DFT results

At the MACE-MPA-0 (machine-learned potential) level, MgTiZn2 (space group #225) (remark: without LO-TO splitting) shows a highest-frequency Γ mode without LO–TO splitting of 272 cm-1. According to TM, Zr5TiSn2 (space group #139) has a calculated band gap Eg of 0.0 eV. At the rMS-RPBEl level, HfIrPtNi (space group #47) (remark: doubtful: the cells may be in different spin or electronic states, so their differences needn't come from the stated change) shows a DOS near EF (about ±0.2 eV) of 0.508 states/eV per atom and an average Fermi velocity of 3.542 10⁵ m/s. At the GGA-PBEsol level, Mg2Sn4Te2SSe3 (space group #8) shows a calculated band gap Eg of 0.0 eV. According to HSE06+BSE, MgZrO3 (space group R-3) has a ground-state direct-exciton binding energy of 0.943 eV, a lowest optically allowed excitonic transition energy of 5.353 eV and a refractive index at λ = 589 nm from the Bethe–Salpeter equation of 2.079. According to GGA-PBEsol, Ru4NiAu (space group P4/mmm) has a DOS near EF (about ±0.2 eV) of 1.190 states/eV per atom, a spin polarization near the Fermi level of -3.78 %, a polycrystalline shear modulus in the Voigt-Reuss-Hill approximation of 127.3 GPa, a Young's modulus (Voigt–Reuss–Hill average) of 329.6 GPa, a stiffness matrix element C11 of 482.9 GPa and a stiffness matrix element C12 of 131.2 GPa. At the LDA level, ZrAuAgZn (space group Imm2) shows a calculated band gap Eg of 0.0 eV. At the WC level, WRh (space group #51) shows an atomic volume of 15 Å³/atom. At the vdW-DF3-opt1 level, Ga3AlBP5 (space group R3m) shows a calculated band gap Eg of 0.8 eV. According to rMS-RPBEl, CoPdAgIn (space group #47) has an E_form of -0.1 eV per atom. At the EV93 level, Cs2HgPo2 (space group #12) shows an electron effective mass m* of 0.31 m0. According to r2SCAN+SOC, VW2 (space group #139) ([001]–[110] shear strain: +3%) has a DOS near EF (about ±0.2 eV) of 0.450 states/eV per atom, an average Fermi velocity of 6.520 10⁵ m/s, a strain energy Es of 3.740 meV atom⁻¹ and a shear stress σs of 2.756 GPa.